Calculated properties

We ran r²SCAN on Ni5SnAs (P4/mmm) and found that its interband imaginary permittivity ε″ at 0.5 eV is 57, its interband imaginary permittivity ε″ at 0.75 eV is 59, its interband imaginary permittivity ε″ at 1 eV is 47, its interband imaginary permittivity ε″ at 1.25 eV is 43, its interband imaginary permittivity ε″ at 1.5 eV is 26 and its interband imaginary permittivity ε″ at 2 eV is 17. We ran r²SCAN on Y6Mg5Ga (Cmmm) and found that its interband imaginary permittivity ε″ at 3 eV is 12 and its interband imaginary permittivity ε″ at 5 eV is 5.3. When Y2AgSi (Amm2) is calculated with r²SCAN, the interband imaginary permittivity ε″ at 3 eV is 8.3 and the interband imaginary permittivity ε″ at 5 eV is 9.2. When ZrTaCr (Imma) is calculated with r²SCAN, the interband imaginary permittivity ε″ at 3 eV is 16 and the interband imaginary permittivity ε″ at 5 eV is 11. When SrIr2GeSi (I4mm) is calculated with r²SCAN, the interband imaginary permittivity ε″ at 0.5 eV is 13, the interband imaginary permittivity ε″ at 0.75 eV is 14, the interband imaginary permittivity ε″ at 1 eV is 15, the interband imaginary permittivity ε″ at 1.25 eV is 17, the interband imaginary permittivity ε″ at 1.5 eV is 16 and the interband imaginary permittivity ε″ at 2 eV is 13. We ran r²SCAN on TiNi2P2 (P-3m1) and found that its interband imaginary permittivity ε″ at 3 eV is 14 and its interband imaginary permittivity ε″ at 5 eV is 7.1. We ran r²SCAN on Sc6TeSe5 (C2/m) and found that its interband imaginary permittivity ε″ at 3 eV is 2.5 and its interband imaginary permittivity ε″ at 5 eV is 8.1. When CoPt (Cmcm) is calculated with r²SCAN, the interband imaginary permittivity ε″ at 0.5 eV is 41, the interband imaginary permittivity ε″ at 0.75 eV is 55, the interband imaginary permittivity ε″ at 1 eV is 52, the interband imaginary permittivity ε″ at 1.25 eV is 46, the interband imaginary permittivity ε″ at 1.5 eV is 37 and the interband imaginary permittivity ε″ at 2 eV is 30. We ran r²SCAN on ScPd12Sn3 (P4/mmm) and found that its interband imaginary permittivity ε″ at 0.5 eV is 48, its interband imaginary permittivity ε″ at 0.75 eV is 48, its interband imaginary permittivity ε″ at 1 eV is 45, its interband imaginary permittivity ε″ at 1.25 eV is 43, its interband imaginary permittivity ε″ at 1.5 eV is 40 and its interband imaginary permittivity ε″ at 2 eV is 31. We ran r²SCAN on CaAuSi (C2/m) and found that its interband imaginary permittivity ε″ at 3 eV is 13 and its interband imaginary permittivity ε″ at 5 eV is 6.4. We ran r²SCAN on La2CoRhN (P4/mmm) and found that its interband imaginary permittivity ε″ at 0.5 eV is 29, its interband imaginary permittivity ε″ at 0.75 eV is 45, its interband imaginary permittivity ε″ at 1 eV is 30, its interband imaginary permittivity ε″ at 1.25 eV is 25, its interband imaginary permittivity ε″ at 1.5 eV is 24 and its interband imaginary permittivity ε″ at 2 eV is 21. When Sc3Ir2Pd (P4/mmm) is calculated with r²SCAN, the interband imaginary permittivity ε″ at 0.5 eV is 83, the interband imaginary permittivity ε″ at 0.75 eV is 48, the interband imaginary permittivity ε″ at 1 eV is 35, the interband imaginary permittivity ε″ at 1.25 eV is 34, the interband imaginary permittivity ε″ at 1.5 eV is 22 and the interband imaginary permittivity ε″ at 2 eV is 11. When Mg2Ag5Au (Pbam) is calculated with r²SCAN, the interband imaginary permittivity ε″ at 3 eV is 3.9 and the interband imaginary permittivity ε″ at 5 eV is 3.7. We ran r²SCAN on Sc2Hf2C3 (C2/m) and found that its interband imaginary permittivity ε″ at 3 eV is 8.3 and its interband imaginary permittivity ε″ at 5 eV is 7.4. We ran r²SCAN on Fe2Ir3Zn (P4/mmm) and found that its interband imaginary permittivity ε″ at 3 eV is 23 and its interband imaginary permittivity ε″ at 5 eV is 7.8. We ran r²SCAN on KLi6RhO6 (R-3m) and found that its interband imaginary permittivity ε″ at 0.5 eV is 1.8, its interband imaginary permittivity ε″ at 0.75 eV is 0.00, its interband imaginary permittivity ε″ at 1 eV is 0.03, its interband imaginary permittivity ε″ at 1.25 eV is 0.41, its interband imaginary permittivity ε″ at 1.5 eV is 2.3 and its interband imaginary permittivity ε″ at 2 eV is 4.9.